Calculated properties

Compound, Case, Theory, Remark, Isotropic hyperfine coupling A_iso of the ⁷³Ge nucleus [MHz], Uniaxial part (A∥ − A_iso)/2 of the Ge-73 hyperfine tensor [MHz]
Ge-I, "arsenic–vacancy pair (E center), at the measured lattice, charge -2, spin 1/2, about Cs symmetry, nucleus: Ge with 4 Ge at 2.45 to 2.46 Å, 4.31 Å from the atom with the most spin, mean of 2 alike", r²SCAN on HSE06 geometries, probably depends on the cell's size; sensitive to the k-mesh; the isotropic part lacks core polarization, -4.56, -1.04